DFT results

When Gd2Zn2SbAsO2 (space group P4mm, tetragonal) is calculated with DFT-r2SCAN, the average volume of gadolinium atoms by Bader partitioning is 16.2 Å3, the average volume of zinc atoms by Bader partitioning is 14.6 Å3, the average volume of antimony atoms by Bader partitioning is 33.7 Å3, the average volume of arsenic atoms by Bader partitioning is 28.2 Å3 and the average volume of oxygen atoms by Bader partitioning is 13.0 Å3.
We ran DFT-r2SCAN on TaIrCu4 (space group F-43m) and found that its shear modulus μ is 99.7 GPa, its elastic modulus (E) is 262 GPa, its Poisson's coefficient ν is 0.31, its volumetric mass density is 13.8 g/cc, its bulk modulus of elasticity is 234 GPa and its universal anisotropy index A^U is 0.06.
We ran DFT-HSE06 on MnTh2N4 (space group I4/mmm, tetragonal) and found that its calculated energy band gap is 0.56 eV.
When FeNi2Pt8 (space group C2/m, monoclinic) is calculated with DFT-r2SCAN, the shortest Ni–Pt bond length is 2.64 Å and the shortest Fe–Pt bond length is 2.68 Å.